At the r2SCAN level, MgY$_{5}$Zn$_{4}$ (P4/mmm, no. 123) shows a modulus of rigidity of 32.9 GPa, a modulus of elasticity in tension of 83.2 GPa, a Poisson ratio of 0.26, a ρ of 5.13 g/cm³, a B of 58.5 GPa and a universal elastic anisotropy (A$_{U}$) of 1.1.

At the r2SCAN+rVV10 level, C$_{26}$H$_{28}$CoN$_{4}$O$_{12}$ (P-1, no. 2) shows a modulus of rigidity of 8.0 GPa, a modulus of elasticity in tension of 21.1 GPa, a Poisson ratio of 0.32, a ρ of 1.59 g/cm³, a B of 15.1 GPa and a universal elastic anisotropy (A$_{U}$) of 13.

According to r2SCAN, Gd4Hf3O12 (P-1) has a modulus of rigidity of 76.5 GPa, a modulus of elasticity in tension of 200 GPa, a Poisson ratio of 0.31, a ρ of 8.83 g/cm³, a B of 169 GPa and a universal elastic anisotropy (A$_{U}$) of 0.26.

According to r2SCAN+rVV10, MoSeTe$_{3}$W (P3m1, no. 156) has a modulus of rigidity of 32.6 GPa, a modulus of elasticity in tension of 78.1 GPa, a Poisson ratio of 0.20, a ρ of 8.44 g/cm³, a B of 35.3 GPa and a universal elastic anisotropy (A$_{U}$) of 2.4.